compound & symmetry & system & method & remark & result & measured \\
\hline
In2Al2PSb3 & P-4m2 & As substituting for P, 1 in 4 & DD-r2SCANH & - & calculated width of the largest electronic gap close to E_F 1.010 eV; calculated electronic gap between occupied and empty levels 1.010 eV & - \\
Cd3SSeTe & Cc, monoclinic & Bi(Te), 1 in 6 & MS1 & doubtful & calculated width of the largest electronic gap close to E_F 0.270 eV & - \\
LiCoSO4F & P-1, triclinic & - & HSE12 & - & calculated width of the largest electronic gap close to E_F 5.997 eV; calculated electronic gap between occupied and empty levels 5.997 eV; largest local spin magnetic moment μ_spin 2.738 μ_B & - \\
4H-ZnS & - & B-for-Zn substitution (site 2 of 2), substitution level 1/16 & LMBJ & doubtful: the moment doesn't fit the electron count, so bands are partly filled on this k-mesh & calculated width of the largest electronic gap close to E_F 2.534 eV; calculated electronic gap between occupied and empty levels 0.000 eV & undoped ZnS (4H, P63mc): band gap = 3.85 eV \\
K2Cd2STe2 & C2/m & neutral O interstitial, 28-atom cell & hybrid DFT (HSE06) & - & calculated width of the largest electronic gap close to E_F 2.099 eV; calculated electronic gap between occupied and empty levels 2.099 eV & - \\
rubidium thallium iodide RbTl3I4 & Cmmm, orthorhombic & Va(I)^{0} (next to 1 Rb and 5 Tl), 32-atom cell & hybrid DFT (HSE06) & - & calculated width of the largest electronic gap close to E_F 2.605 eV; calculated electronic gap between occupied and empty levels 0.000 eV & - \\
Ag3PSe4 & Pmn21 & Sb substituting for Se (site 1 of 3), 1 in 16 & DFT (r2SCAN) & - & calculated width of the largest electronic gap close to E_F 0.414 eV; calculated electronic gap between occupied and empty levels 0.414 eV & - \\
ordered In0.25Ga0.75P0.75As0.25 & Cm, monoclinic & - & hybrid DFT (HSE06) & - & calculated width of the largest electronic gap close to E_F 1.872 eV; calculated electronic gap between occupied and empty levels 1.872 eV & - \\
La2YLu3O9 & P3m1 & - & hybrid DFT (HSE06) & - & calculated width of the largest electronic gap close to E_F 5.413 eV; calculated electronic gap between occupied and empty levels 5.413 eV & - \\
Sc3GaAl4N8 & Cm & - & hybrid DFT (HSE06) & - & calculated width of the largest electronic gap close to E_F 4.381 eV; calculated electronic gap between occupied and empty levels 4.381 eV & - \\
tin sulfide SnS2 & - & 2D form & HSEsol & - & calculated width of the largest electronic gap close to E_F 2.416 eV; calculated electronic gap between occupied and empty levels 2.416 eV & - \\
lanthanum silver molybdenum oxide LaAgMo2O8 & I-4, tetragonal & - & DD-r2SCANH & - & calculated width of the largest electronic gap close to E_F 5.099 eV; calculated electronic gap between occupied and empty levels 5.099 eV & - \\